| formula | symmetry | system | measured | method | result |
|---|---|---|---|---|---|
| tetragonal TaNb4Fe4P4 | I4/m, No. 87 | - | - | r2SCAN | largest atomic moment 2.34 μB; magnetisation 0.00 T; size of the spin polarisation at Fermi level 0.00 %; lead of parallel spins over the best other order -32 meV per magnetic atom |
| cubic ordered RbGe0.75Si0.25 | P-43n, No. 218 | - | - | HSE06 | calculated least direct gap 1.63 eV |
| CrF3 | R-3c | - | CrF3 (hexagonal, R-3c): formation enthalpy -3.0031 eV/atom (298 K) | r2SCAN+U | formation energy -2.91 eV per atom |
| tetragonal LiMo4Co5Ge5 | I-4, No. 82 | (110) surface, no spin | - | r2SCAN+rVV10 | surface energy 2.58 J/m² |